Q: What does GGA-PBEsol give for Cu3GeLa4 (Pmm2) (remark: without LO-TO splitting)?
A: The highest phonon wavenumber at q = 0 (without LO–TO splitting) is 182 cm^-1.

Task: estimate the HSEsol result for Y2Co2Te (P-6m2) (remark: doubtful; without LO-TO splitting).
Answer: highest phonon wavenumber at q = 0 (without LO–TO splitting) 259 cm^-1

Q: What does GGA-PBEsol give for MgNiAl2 (Cmcm) (remark: without LO-TO splitting)?
A: The highest phonon wavenumber at q = 0 (without LO–TO splitting) is 341 cm^-1.

Q: What does Stillinger-Weber (force field) give for Cd3Se7Zn4 (R3m) (+1% biaxial strain parallel to (0001)) (remark: without LO-TO splitting)?
A: The highest phonon wavenumber at q = 0 (without LO–TO splitting) is 319 cm^-1.

Q: What does GGA-PBEsol give for AlMoNb2 (Ama2) (remark: without LO-TO splitting)?
A: The highest phonon wavenumber at q = 0 (without LO–TO splitting) is 327 cm^-1.

Q: What does r²SCAN give for GeLi2MoN4 (I-4) (-1% biaxial strain parallel to (001)) (remark: without LO-TO splitting)?
A: The highest phonon wavenumber at q = 0 (without LO–TO splitting) is 928 cm^-1.

Task: estimate the HSE result for A15 tungsten (+1.5% biaxial strain parallel to (001)) (remark: without LO-TO splitting).
Answer: highest phonon wavenumber at q = 0 (without LO–TO splitting) 249 cm^-1

Q: What does PET-MAD-S 1.6 (machine-learned potential) give for Au2BaBi2Ca (P-3m1) (remark: without LO-TO splitting)?
A: The highest phonon wavenumber at q = 0 (without LO–TO splitting) is 168 cm^-1.